Crystal & System & Functional & Remark & Result \\
\hline
H/Ru(0001) (1 ML, fcc hollow) & C atom (bonded to 2 H, N and C) of intact adsorbed (3-aminopropyl)triethoxysilane, areal coverage of 0.63 per square nanometer & RPBE ΔSCF on r2SCAN+rVV10 geometries & its lab check passed, but had no case like this; at best metastable, as a reacted form is lower & C 1s core-level binding energy relative to E$_{F}$ (calibrated against one experimental peak) 285.57 eV \\
Si0.5Ge0.5(100)-(2×1), with one Cl on each dimer atom & C atom (in C6H16NSi; bonded to 3 H and C; one of 4 alike) of reacted SiH3(NiPr2) (split into C6H16ClNSi (with Cl from the slab, with no bond to the surface) and H (on Ge)), coverage 0.82 per nm² & HSE06 ΔSCF on r2SCAN+rVV10 geometries & its lab check passed, but had no case like this; one random arrangement of the alloy; other products may be lower & C 1s binding energy (referenced to the vacuum level of the adsorbate-free surface, calibrated to one measured line) 289.64 eV \\
beta-Si$_{3}$N$_{4}$ (0001) (clean surface) & C atom (in C12H9Co2O6; bonded to O and Co; C-O 1.23 Å, C-Co 1.66 Å) of reacted dicobalt hexacarbonyl tert-butylacetylene (split into C12H9Co2O6 (on N and Si) and H (on N)), areal coverage of 0.67 per square nanometer & HSE06 ΔSCF on r2SCAN+rVV10 geometries & its lab check passed, but had no case like this; the surface is metastable, as it has a lower form; other products may be lower; less sure, as electrons probably drifted into a level that the hole pulls down & C 1s binding energy (referenced to the vacuum level of the adsorbate-free surface, calibrated to one measured line) 292.08 eV \\
hydroxylated hexagonal La$_{2}$O$_{3}$(0001) surface at a coverage of 10.0 OH nm⁻² & C atom (in C2H6In; bonded to 3 H and In; one of 2 alike) of the adsorbed product of the step O-H* + InMe3 → O-InMe2* + CH4, areal coverage of 0.83 per square nanometer & r2SCAN ΔSCF on r2SCAN+rVV10 geometries & its lab check passed, but had no case like this; one of several forms of this termination; the surface is metastable, as it has a lower form; the product may have lower forms; a little less sure, as it converged slowly & C 1s binding energy (referenced to the vacuum level of the adsorbate-free surface, calibrated to one measured line) 288.00 eV \\
SiO$_{2}$(101) (α-cristobalite, single SiOH: 4.9 nm⁻²) & C atom (in C8H23OSb2Si2; bonded to 3 H and C) of the adsorbed product of the step O-Sb(OEt)2* + Sb(SiMe3)3 → O-Sb(OEt)(Sb(SiMe3)2)* + SiMe3(OEt) (earlier: Sb(OEt)3 binds at O-H and loses OEt as EtOH), areal coverage of 0.61 per square nanometer & r2SCAN ΔSCF on r2SCAN+rVV10 geometries & its lab check passed, but had no case like this; the product may have lower forms; less sure, as electrons probably drifted into a level that the hole pulls down & C 1s binding energy (referenced to the vacuum level of the adsorbate-free surface, calibrated to one measured line) 290.26 eV \\
metal-insulator-metal stack (monoclinic HfO$_{2}$(001), Ti$_{3}$AlC(001) electrodes) & C atom (bonded to 6 Ti at 2.02 to 2.10 Å; 2.9 Å from the defect's centre; 2.0 Å into the electrode from the electrode's other outer plane) at interstitial H (4.1 Å into the electrode from the electrode's outer plane) in a stack & PBEsol ΔSCF on r2SCAN geometries & atoms' shifts narrowly missed their lab check; one small model of the interface; the stack's own moments are left out & Fermi-level-referenced C 1s binding energy (calibrated with one measured line) 282.40 eV; C 1s binding energy shift with respect to the average peak position within the electrode without the defect 0.05 eV; initial-state contribution to the C 1s core-level shift relative to the mean line position inside the electrode without the defect 0.05 eV; screening term of ΔBE(C 1s) vs. avg. BE inside the electrode without the defect 0.00 eV \\
bare Co(0001) slab & C atom (bonded to 2 H and C, and to 2 Co of the surface; one of 2 alike) of intact adsorbed C2H4, areal coverage of 1.19 per square nanometer & RPBE ΔSCF on r2SCAN+rVV10 geometries & - & C 1s core-level binding energy relative to E$_{F}$ (calibrated against one experimental peak) 284.16 eV \\
bare Ta(110) & C atom (in C2H6N; bonded to 3 H and N; one of 2 alike) of the adsorbed product of the step Ti(NMe2)4 → Ti(NMe2)3* + NMe2*, coverage 0.81 per nm² & RPBE ΔSCF on r2SCAN+rVV10 geometries & its lab check passed, but had no case like this; the product may have lower forms & C 1s core-level binding energy relative to E$_{F}$ (calibrated against one experimental peak) 285.43 eV \\
bare TiN(100) & C atom (in C9H21O3Ti; bonded to H, O and 2 C; one of 3 alike) of the adsorbed product of the step Ti(OiPr)4 → Ti(OiPr)3* + OiPr*, coverage 0.86 per nm² & r2SCAN ΔSCF on r2SCAN+rVV10 geometries & its lab check passed, but had no case like this; not fully relaxed in its magnetic state; the product may have lower forms; the hole is probably overscreened in this small cell & C 1s core-level binding energy relative to E$_{F}$ (calibrated against one experimental peak) 287.77 eV \\
bare W(110) slab & C atom (in CH3; bonded to 3 H, and to 3 W of the surface) of the adsorbed product of the step AlMe2(OiPr) → AlMe(OiPr)* + Me*, areal coverage of 0.88 per square nanometer & PBEsol ΔSCF on r2SCAN+rVV10 geometries & its lab check passed, but had no case like this; the product may have lower forms & C 1s core-level binding energy relative to E$_{F}$ (calibrated against one experimental peak) 284.59 eV \\
bare Cu(100) slab & C atom (bonded to 3 H and Si; one of 3 alike) of intact adsorbed SiMe3Cl, areal coverage of 0.99 per square nanometer & r2SCAN ΔSCF on r2SCAN+rVV10 geometries & its lab check passed, but had no case like this; the hole is probably overscreened in this small cell & C 1s core-level binding energy relative to E$_{F}$ (calibrated against one experimental peak) 284.58 eV \\
clean Si(111)-(2×2) adatom–rest-atom surface & C atom (in C5H7O2; bonded to 3 H and C; one of 2 alike) of reacted acetylacetone (enol) (split into C5H7O2 (on Si) and H (on Si)), areal coverage of 0.65 per square nanometer & HSE06 ΔSCF on r2SCAN+rVV10 geometries & the real surface's full reconstruction is left out; other products may be lower; less sure, as electrons probably drifted into a level that the hole pulls down & C 1s binding energy (referenced to the vacuum level of the adsorbate-free surface, calibrated to one measured line) 290.31 eV \\
Ge(100)-(2×1), with one H on each dimer atom & C atom (in C9H17N2Zr; bonded to 3 H and N; one of 4 alike) of the adsorbed product of the step Ge-H* + ZrCp(NMe2)3 → Ge-Zr(C5H5)(NMe2)2* + HNMe2, coverage 0.78 per nm² & HSE06 ΔSCF on r2SCAN+rVV10 geometries & its lab check passed, but had no case like this; the product may have lower forms & C 1s binding energy (referenced to the vacuum level of the adsorbate-free surface, calibrated to one measured line) 290.49 eV \\
bare Mo(110) slab & C atom (bonded to O and 3 C; C-O 1.44 Å, C-C 1.53 Å; one of 3 alike) of intact adsorbed Hf(OtBu)4, areal coverage of 0.65 per square nanometer & RPBE ΔSCF on r2SCAN+rVV10 geometries & its lab check passed, but had no case like this & C 1s core-level binding energy relative to E$_{F}$ (calibrated against one experimental peak) 286.78 eV \\
bare Ti(0001) slab & C atom (in C4H10NSi; bonded to 2 H and Si, and to 3 Ti of the surface) of reacted SiMe2(NMe2)2 (split into C4H10NSi (on Ti), 2 × H (on Ti) and C2H6N (on Ti)), areal coverage of 0.84 per square nanometer & RPBE ΔSCF on r2SCAN+rVV10 geometries & its lab check passed, but had no case like this; other products may be lower & C 1s core-level binding energy relative to E$_{F}$ (calibrated against one experimental peak) 283.74 eV \\
bare GaN(10$\bar{1}$0) surface & C atom (bonded to 3 H and Pt; C-Pt 2.07 Å) of intact adsorbed Pt(MeCp)Me3, areal coverage of 1.01 per square nanometer & PBEsol ΔSCF on r2SCAN+rVV10 geometries & its lab check passed, but had no case like this; partly dissociated, with a bond stretched by over 18%; at best metastable, as a reacted form is lower & C 1s binding energy (referenced to the vacuum level of the adsorbate-free surface, calibrated to one measured line) 289.35 eV \\
Pt(111) surface with a 1/4 ML (2×2) oxygen overlayer in fcc hollow sites & C atom (in C5H4N; bonded to H, N and C) of reacted pyridine (split into C5H4N (on O and Pt) and H (on Pt)), areal coverage of 0.94 per square nanometer & PBEsol ΔSCF on r2SCAN+rVV10 geometries & its lab check passed, but had no case like this; other products may be lower & C 1s core-level binding energy relative to E$_{F}$ (calibrated against one experimental peak) 284.66 eV \\
($\bar{1}$11)-oriented monoclinic ZrO$_{2}$ after surface hydroxylation (4.5 × 10¹⁴ OH/cm² in bridging sites) & C atom (in C12H29N3Ta; bonded to 2 H, N and C; one of 4 alike) of the adsorbed product of the step O-H* + Ta(NtBu)(NEt2)3 → O-Ta(NtBu)(NEt2)2* + HNEt2, areal coverage of 0.75 per square nanometer & HSE06 ΔSCF on r2SCAN+rVV10 geometries & its lab check passed, but had no case like this; the product may have lower forms & C 1s binding energy (referenced to the vacuum level of the adsorbate-free surface, calibrated to one measured line) 290.17 eV \\
Ir(111) surface with a 1/4 ML (2×2) oxygen overlayer in fcc hollow sites & C atom (bonded to 3 H and N; one of 4 alike) of intact adsorbed SiH2(NMe2)2, areal coverage of 0.98 per square nanometer & r2SCAN ΔSCF on r2SCAN+rVV10 geometries & its lab check passed, but had no case like this; at best metastable, as a reacted form is lower & C 1s core-level binding energy relative to E$_{F}$ (calibrated against one experimental peak) 285.27 eV \\
bare 4H-SiC(11-20) & C atom (bonded to 3 H and Si; one of 3 alike) of intact adsorbed SiMe3Cl, coverage 0.93 per nm² & r2SCAN ΔSCF on r2SCAN+rVV10 geometries & its lab check passed, but had no case like this; at best metastable, as a reacted form is lower & C 1s binding energy (referenced to the vacuum level of the adsorbate-free surface, calibrated to one measured line) 290.19 eV; C 1s BE shift from the substrate signal 2.38 eV; ΔBE_initial(C 1s) vs. substrate peak 0.63 eV; C 1s core-level shift from the substrate line (final-state part only) 1.75 eV \\
bare wurtzite ZnO(10-10) & C atom (in CHO2; bonded to H and 2 O) of reacted HCOOH (split into CHO2 (on Zn) and H (on O)), coverage 0.75 per nm² & r2SCAN ΔSCF on r2SCAN+rVV10 geometries & other products may be lower; less sure, as electrons probably drifted into a level that the hole pulls down & C 1s binding energy (referenced to the vacuum level of the adsorbate-free surface, calibrated to one measured line) 293.54 eV \\
clean monoclinic HfO$_{2}$($\bar{1}$11) surface & C atom (bonded to H and 2 C, and to Hf of the surface; one of 3 alike) of intact adsorbed MgCp2, areal coverage of 0.76 per square nanometer & HSE06 ΔSCF on r2SCAN+rVV10 geometries & its lab check passed, but had no case like this; partly dissociated, with a bond stretched by over 18% & C 1s binding energy (referenced to the vacuum level of the adsorbate-free surface, calibrated to one measured line) 289.17 eV \\
bare (110) surface of rutile TiO$_{2}$ & C atom (in C2H5Zn; bonded to 3 H and C) of the adsorbed product of the step ZnEt2 → ZnEt* + Et*, areal coverage of 0.87 per square nanometer & PBEsol ΔSCF on r2SCAN+rVV10 geometries & its lab check passed, but had no case like this; the product may have lower forms & C 1s binding energy (referenced to the vacuum level of the adsorbate-free surface, calibrated to one measured line) 290.08 eV \\
Al$_{2}$O$_{3}$ (amorphous, 7.2 surface OH per nm²) & C atom (bonded to 2 H, O and C; one of 3 alike) of intact adsorbed (3-aminopropyl)triethoxysilane, areal coverage of 0.45 per square nanometer & PBEsol ΔSCF on r2SCAN+rVV10 geometries & its lab check passed, but had no case like this; one small patch, and a learned potential made the glass; the surface is metastable, as it has a lower form & C 1s binding energy (referenced to the vacuum level of the adsorbate-free surface, calibrated to one measured line) 291.73 eV \\